| compound | symmetry | case | theory | result |
|---|---|---|---|---|
| tetragonal CuZr2 | - | Zn_{Cu} center, 1/9 substitution | DFT-PBEsol | a-axis lattice constant 3.199 Å; length of lattice vector c 11.04 Å; mean distance between the dopant and its 12 nearest neighbours 2.960 Å; lattice volume change on a per-atom basis 0.569 % |
| bismuth oxytelluride | I4/mmm | P_{O} center, 10% P-doped | DFT-PBEsol | a-axis lattice constant 4.031 Å; length of lattice vector c 12.86 Å; mean distance between the dopant and its 4 nearest neighbours 2.601 Å; lattice volume change on a per-atom basis 5.135 % |
| CdHg5Te6 | P31m | - | DFT-PBEsol | a-axis lattice constant 7.964 Å; length of lattice vector c 7.555 Å |
| GeBiSb3Te7 | P3m1 | Ga substituting for Ge, 1 in 4 | rVV10 | a-axis lattice constant 4.393 Å; length of lattice vector c 23.98 Å; mean distance between the dopant and its 6 nearest neighbours 3.084 Å; lattice volume change on a per-atom basis -0.345 % |
| WMoSTe3 | P3m1 | P_{S} center, 1/4 substitution | rev-vdW-DF2 | a-axis lattice constant 3.453 Å; length of lattice vector c 13.47 Å; mean distance between the dopant and its 3 nearest neighbours 2.444 Å; lattice volume change on a per-atom basis -0.390 % |
| ScAl2As3 | P-6m2 | Pb_{Al} center, 25% Pb-doped | DFT-PBEsol | a-axis lattice constant 3.789 Å; length of lattice vector c 9.729 Å; mean distance between the dopant and its 8 nearest neighbours 3.146 Å; lattice volume change on a per-atom basis 7.692 % |
| calcium metatantalate | P4_2/mnm | - | DFT-PBE | a-axis lattice constant 4.914 Å; length of lattice vector c 9.632 Å; density 7.112 g/cm^3; average nearest-neighbour interatomic distance 2.036 Å; shortest interatomic contact 2.005 Å |
| GeSiCSn | P3m1 | - | DFT-PBEsol | a-axis lattice constant 3.687 Å; length of lattice vector c 18.68 Å |